Calculations on tetragonal Sr₄Sc₄In₃Ga (space group I4mm, tetragonal) (-1% [110] uniaxial strain) with DFT (PBEsol) yield a lowest ω_opt(Γ) (< 0 if imaginary) of 59.42 1/cm. Calculations on trigonal In₂AlP₂As (space group P3m1, trigonal) (under biaxial strain of -4.5% in the (0001) plane) with SCAN yield a computed Eg (direct) of 1.283 eV. Calculations on rhombohedral ordered Mg₀.₅Cd₀.₅S (space group R3̄m, rhombohedral) with r2SCAN meta-GGA yield a lowest ω_opt(Γ) (< 0 if imaginary) of 62.03 1/cm. With rev-vdW-DF2, we obtain for tetragonal SrRuSn₃ (space group I4mm, tetragonal) (remark: doubtful: it includes the strain energy of another functional's geometry) a ΔHf of -0.26 eV/atom.